DFT results

amorphous InGaZnO4 of low density (4.75 g/cm³), Ga atom (bonded to 4 O; 3.82 Å from the defect) at interstitial H (charge -1; as H on metal; nearest metals In at 1.7 Å, In at 3.0 Å, Ga at 3.2 Å, In at 3.3 Å and Zn at 3.6 Å); r2SCAN (remark: such values missed their lab check; a learned potential made the glass; usually not the lowest form at this charge); C_Q(⁷¹Ga): 14.7 MHz; electric-field-gradient (EFG) asymmetry η: 0.80